Computed values

Crystal; System; Theory; Remark; Defect transition level (+2/+1) above EV of In₀.₅Ga₀.₅As [eV]; Trap level (+2/+1) below EC of In₀.₅Ga₀.₅As [eV]; E(+2/+1) − EV, with EV of amorphous Al₂O₃ [eV]; Trap level (+2/+1) below EC of a-Al₂O₃ [eV]
an O vacancy near the interface of Al2O3 on cation-terminated In0.5Ga0.5As(001); 5.8 Å into the amorphous Al2O3 from interface 2, the lower cation-terminated (001) face of In0.5Ga0.5As against Al2O3, at a site bonded to 3 Al; HSE; "one site in one model; one charge is only metastable; a nearby site is lower; a lower state of another sort isn't counted; not converged with the cell's size; a lower structure may be missing; this method missed its lab check"; 0.56; -0.04; 2.74; 2.70